First-principles data

Ce-doped tetragonal HfO₂ (P42/nmc) with 6.25% of the cation sites substituted, clamped to the polar phase's (001) plane at 0% biaxial strain, in its own lowest orientation, one quasi-random Hf30Ce2O64 cell by HSE06 on r2SCAN+rVV10 geometries (remark: not checked against measurements) → theoretical band gap (counting any defect levels) 4.22 eV
(La, Ta) co-doped rutile TiO₂ with 1 La and 1 Ta on Ti sites in 8 formula units, lowest arrangement found, stress-free, space group P1 by DD-PBE0 on r2SCAN+rVV10 geometries (remark: not checked against measurements; the rutile cell is partly reconstructed) → theoretical band gap 4.15 eV
perovskite phase of BaSnO₃, (110) film at -2% biaxial strain, space group Cmmm by DD-PBE0 on r2SCAN+rVV10 geometries (remark: not checked against measurements; functionals give different space groups) → theoretical band gap 3.29 eV
α-PbO2-type TiO2 with 1 Sb for Ti and 1 N for O in 8 formula units, lowest arrangement found, stress-free, space group P1 by HSE06 on r2SCAN+rVV10 geometries (remark: not checked against measurements; the α-PbO2-type cell's phonons weren't tested) → theoretical band gap 3.01 eV
Pca2₁ Hf₀.₅Zr₀.₅O₂ with 6.25% La on cation sites, compensated by vacancies on 1.56% of O sites, (001) film at 0% biaxial strain, one quasi-random Hf15Zr15La2O63 cell, uniform polarization reversal with oxygen crossing the cation planes, through Pbcm by HSE06 on r2SCAN+rVV10 geometries → theoretical band gap (at the transition state) 5.04 eV
monoclinic (P21/c) ZrO2 with Y on 6.25% of the cation sites and compensating vacancies on 1.56% of the O sites, clamped to the polar phase's (001) plane at +2% biaxial strain, in its own lowest orientation, one quasi-random Zr30Y2O63 cell by HSE06 on r2SCAN+rVV10 geometries (remark: not checked against measurements) → theoretical band gap (counting any defect levels) 5.11 eV
polar orthorhombic (Pca21) HfO2 with La on 6.25% of the cation sites and compensating vacancies on 1.56% of the O sites, (001) film at -3% biaxial strain, one quasi-random Hf30La2O63 cell by HSE06 on r2SCAN+rVV10 geometries (remark: not checked against measurements) → theoretical band gap (counting any defect levels) 5.27 eV
Si-substituted rutile TiO₂ (4 Si_Ti per 8-f.u. cell), one quasi-random cell, stress-free, space group Cm by DD-PBE0 on r2SCAN+rVV10 geometries (remark: not checked against measurements) → theoretical band gap 3.35 eV
perovskite LaAlO3, (110) film at +2% biaxial strain, space group C2/c by DD-PBE0 on r2SCAN+rVV10 geometries (remark: not checked against measurements) → theoretical band gap 5.49 eV
tetragonal (P42/nmc) Hf0.5Zr0.5O2 with Y on 6.25% of the cation sites and compensating vacancies on 1.56% of the O sites, clamped to the polar phase's (001) plane at 0% biaxial strain, in its own lowest orientation, one quasi-random Hf15Zr15Y2O63 cell by HSE06 on r2SCAN+rVV10 geometries (remark: not checked against measurements; the tetragonal cell is distorted, and is tetragonal only on average) → theoretical band gap (counting any defect levels) 5.77 eV
w-AlN with 25% La on the cation sublattice, ordered as complete columns parallel to c, stress-free, Al36La12N48 cell, uniform polarization reversal through the layered hexagonal structure by HSE06 on r2SCAN+rVV10 geometries → theoretical band gap (at the transition state) 2.10 eV
rutile TiO2 with 2 In for Ti and 2 Ta for Ti in 8 formula units, lowest arrangement found, stress-free, space group Ima2 by DD-PBE0 on r2SCAN+rVV10 geometries (remark: not checked against measurements) → theoretical band gap 3.74 eV